PBE+D3 predicts that ordered GaSe0.5S0.5 (P6_3mc) (+2% strain along [1-100], no Poisson relaxation) has a mean electron effective mass of 0.14 m_e.

MACE-MPA-0 (machine-learned potential) predicts that Ir2Sb (Fm-3m) has a formation energy of 0.2 eV/atom.

DFT (LDA) gives an atomically thin sheet of As2Se3 (uniaxial Δa/a_0 = -1.2%, with a the shortest lattice vector) a computed smallest direct gap of 0.901 eV.

DFT-PBE predicts that Ag2TaNbO6 (R-3) has a mean electron effective mass of 0.45 m_e.